Compound, Symmetry, System, Theory, Remark, Result
In5Hf3, Cmmm, -, PBEsol, -, density of electronic states g(E) within roughly 0.4 eV on either side of the Fermi level 0.527 states/eV per atom; arithmetic mean of the Voigt and Reuss shear moduli 50.27 GPa; Young's modulus (Voigt–Reuss–Hill average) 128.5 GPa; Γ-point frequency of the computational cell's topmost phonon branch 168.5 cm-1; ν (Hill average) 0.278; longitudinal acoustic velocity (polycrystalline average) 3.879 km/s
Ir3Ta2Mg2, R-3m, "neutral Ir vacancy (14-fold site), 28-atom host supercell", r2SCAN+SOC, -, density of electronic states g(E) within roughly 0.4 eV on either side of the Fermi level 0.420 states/eV per atom
InPtF6, P-1, -, r2SCAN, -, density of electronic states g(E) within roughly 0.4 eV on either side of the Fermi level 0.327 states/eV per atom
Co5Hf, F-43m, "Rh-for-Co substitution (16-fold site), sublattice concentration 1/20", HSE06, "doubtful: the cells may be in different spin or electronic states, so their differences needn't come from the stated change", density of electronic states g(E) within roughly 0.4 eV on either side of the Fermi level 0.453 states/eV per atom; spin polarization around the Fermi energy -26.46 %; cell spin magnetic moment 33.57 μ_B; maximum site-projected spin moment 2.044 μ_B
Fe2SrPAs, I4mm, -, HISS, -, density of electronic states g(E) within roughly 0.4 eV on either side of the Fermi level 0.262 states/eV per atom
Cu3Sc2, I4/mmm, -, SG4, -, density of electronic states g(E) within roughly 0.4 eV on either side of the Fermi level 0.643 states/eV per atom
InAuSTe, Cm, -, r2SCAN, -, density of electronic states g(E) within roughly 0.4 eV on either side of the Fermi level 0.275 states/eV per atom
AlCuY, P-62m, -, PBEsol, -, density of electronic states g(E) within roughly 0.4 eV on either side of the Fermi level 0.540 states/eV per atom
Al2Y6N, Fm-3m, "neutral Al vacancy, 36-atom host supercell", LDA, -, density of electronic states g(E) within roughly 0.4 eV on either side of the Fermi level 0.883 states/eV per atom
Al2GaFe5, I4/mmm, -, PBEsol, -, density of electronic states g(E) within roughly 0.4 eV on either side of the Fermi level 1.018 states/eV per atom; spin polarization around the Fermi energy -29.24 %; maximum site-projected spin moment 2.207 μ_B
TiCoCuAl, F-43m, "Zn substituting for Cu, 1 in 8", HSE03, -, density of electronic states g(E) within roughly 0.4 eV on either side of the Fermi level 0.614 states/eV per atom
Al2Mo2TaW3, Pmm2, -, LDA, -, density of electronic states g(E) within roughly 0.4 eV on either side of the Fermi level 0.360 states/eV per atom
In3CuRh2La3, P31m, -, r2SCAN, -, density of electronic states g(E) within roughly 0.4 eV on either side of the Fermi level 0.633 states/eV per atom
Mg3Pt12Ag, P4/mmm, -, r2SCAN, -, density of electronic states g(E) within roughly 0.4 eV on either side of the Fermi level 0.739 states/eV per atom
Ta2Si, I4/mcm, "Zn-for-Si substitution, sublattice concentration 1/8", PBEsol, -, density of electronic states g(E) within roughly 0.4 eV on either side of the Fermi level 0.589 states/eV per atom
TiZr4ScSi4, P4/m, "Ga-for-Si substitution, sublattice concentration 1/16", r2SCAN, -, density of electronic states g(E) within roughly 0.4 eV on either side of the Fermi level 0.806 states/eV per atom
Zn2Ni3Ba, P6/mmm, "neutral Ba vacancy, 36-atom host supercell", HSE06, -, density of electronic states g(E) within roughly 0.4 eV on either side of the Fermi level 0.291 states/eV per atom
Sn6NiPd3, P21/c, -, optPBE-vdW, -, density of electronic states g(E) within roughly 0.4 eV on either side of the Fermi level 0.434 states/eV per atom
RuTiBa2O6, I4/mmm, -, PBEsol, -, density of electronic states g(E) within roughly 0.4 eV on either side of the Fermi level 0.307 states/eV per atom; spin polarization around the Fermi energy -39.43 %; maximum site-projected spin moment 1.140 μ_B
Ba2ZnGa4Ge3, P-4m2, "neutral Ge-on-Ga antisite (site 3 of 3), 30-atom cell", r2SCAN, -, density of electronic states g(E) within roughly 0.4 eV on either side of the Fermi level 0.273 states/eV per atom
Cu8FeBe7, Fd-3m, widely separated impurity pair, HSE06, -, density of electronic states g(E) within roughly 0.4 eV on either side of the Fermi level 0.253 states/eV per atom; spin polarization around the Fermi energy -14.15 %; cell spin magnetic moment 6.437 μ_B; maximum site-projected spin moment 3.192 μ_B
Ir3TeS, R3, -, OFR2, -, density of electronic states g(E) within roughly 0.4 eV on either side of the Fermi level 0.706 states/eV per atom
CuO, P42/mmc, "As substituting for Cu, 1 in 16", HISS, "doubtful: the cells may differ in a second way, such as a distortion that only some of them made, so their differences needn't come from the stated change", density of electronic states g(E) within roughly 0.4 eV on either side of the Fermi level 0.287 states/eV per atom
La4InCl5, P-1, "neutral Cl interstitial, 30-atom cell", LDA, -, density of electronic states g(E) within roughly 0.4 eV on either side of the Fermi level 0.422 states/eV per atom
A15 IrNb3, -, "Lu-for-Nb substitution, with 8.33% lutetium", HSE06, -, density of electronic states g(E) within roughly 0.4 eV on either side of the Fermi level 0.443 states/eV per atom
SnRe3S4Te4, R3m, -, rev-vdW-DF2, -, density of electronic states g(E) within roughly 0.4 eV on either side of the Fermi level 0.417 states/eV per atom
Ag4Zn, C2/m, "Pt substituting for Ag, 1 in 24", r2SCAN+SOC, -, density of electronic states g(E) within roughly 0.4 eV on either side of the Fermi level 0.265 states/eV per atom
Al5Co2, P63/mmc, "Sb-for-Al substitution (next to 6 Al and 6 Co), sublattice concentration 1/20", HSEsol, "doubtful: the average over energy may be far from the value at the Fermi level itself, and can even change the other way", density of electronic states g(E) within roughly 0.4 eV on either side of the Fermi level 0.235 states/eV per atom
fluorite-type PtSn2, Fm-3m, "Mo substituting for Sn, 1 in 16", r2SCAN, -, density of electronic states g(E) within roughly 0.4 eV on either side of the Fermi level 0.364 states/eV per atom; spin polarization around the Fermi energy 10.35 %; cell spin magnetic moment 1.729 μ_B; maximum site-projected spin moment 1.674 μ_B
AlGaYLa, F-43m, -, LDA, -, density of electronic states g(E) within roughly 0.4 eV on either side of the Fermi level 0.554 states/eV per atom
Mo14VHf, Cmmm, -, AM05, -, density of electronic states g(E) within roughly 0.4 eV on either side of the Fermi level 0.574 states/eV per atom
Ga4Ir4Sr3, I-42m, "Sn-for-Ga substitution, sublattice concentration 1/12", PBEsol, -, density of electronic states g(E) within roughly 0.4 eV on either side of the Fermi level 0.557 states/eV per atom